Simulation summary

Within VASP (PBEsol with hybrid band edges), SnS grown at 500 °C (anion share 0.98) with Na at a doping level of 10^19.95 cm⁻³ is found to have a decimal logarithm of the hole number density per cubic centimetre of 19.95, an acceptor level measured from the valence-band edge of 0.00140 eV, a base-10 logarithm of the compensating charge per cubic centimeter of 14.76 and a supersaturation of the dopant of -0.112 eV.
SnO grown at 700 °C (anion share 1) with Na at a doping level of 10^19.63 cm⁻³ was studied in our DFT code (r2SCAN), where its decimal logarithm of the hole number density per cubic centimetre equals 19.65, its base-10 logarithm of the compensating charge per cubic centimeter equals 14.13, its log₁₀ of the solubility C_sol in cm⁻³ equals 20.13 and its supersaturation of the dopant equals -0.166 eV.
GaSb, doped with 10^19.56 cm⁻³ Zn, grown at 700 °C with anion share 0.75 and 10^−1 bar of hydrogen, annealed at 400 °C was studied in VASP (PBEsol with hybrid band edges), where its decimal logarithm of the hole number density per cubic centimetre equals 19.56, its acceptor level measured from the valence-band edge equals 0.0107 eV, its base-10 logarithm of the compensating charge per cubic centimeter equals 16.38 and its supersaturation of the dopant equals -0.458 eV.
Within VASP (PBEsol), aluminum-doped silicon with a dopant concentration of 10^19.4 cm⁻³, grown at 1200 °C under a hydrogen partial pressure of 10^−1.5 bar and subsequently annealed at 650 °C is found to have a decimal logarithm of the hole number density per cubic centimetre of 19.40, an acceptor level measured from the valence-band edge of 0.0310 eV, a log₁₀ of the solubility C_sol in cm⁻³ of 19.69 and a supersaturation of the dopant of -0.0902 eV.